trigonal AlAu₂MgZn in No. 156; PBEsol; density of electronic states g(E) within roughly 0.2 eV on either side of the Fermi level: 0.256 states/eV per atom
rhombohedral IO₆RbSr₂ in No. 148, Cl_I defect, 1 out of 4; DD-r2SCANH; calculated largest eigenvalue gap in the neighborhood of the Fermi level: 5.754 eV; calculated ε(lowest unoccupied) − ε(highest occupied): 5.754 eV
Ir12Co2Ni in I4/m; PBEsol; volume per atom: 13.4 Å^3/atom
tetragonal NiSn₃Sr in No. 107, Zr_Sr defect, 1 out of 5; HSE06; density of electronic states g(E) within roughly 0.4 eV on either side of the Fermi level: 0.324 states/eV per atom